compound & space group & system & theory & remark & hole mass (harmonic mean over directions) [m_e] \\
\hline
Pb3Ti2O7 & I4/mmm & at the lattice parameters of Pb3Zr2O7 & DFT (PBEsol) & doubtful & 0.656 \\
TlSe-type KInS2 & - & at the lattice parameters of TlInS2 & DFT (r2SCAN) & - & 1.042 \\